| crystal | space group | system | method | maximum long-time d-shell magnetic moment in the paramagnetic phase [μ_B] | maximum equal-time d-shell moment [μ_B] | quasiparticle mass enhancement factor m*/m_b |
|---|---|---|---|---|---|---|
| Fe3Ir | No. 194 | biaxial ε_∥ = -1.5%, (0001) plane | PBEsol+DMFT | 0.399 | 1.885 | 1.529 |
| YRu2GeP | No. 107 | - | PBEsol+DMFT | 0.053 | 1.442 | 1.071 |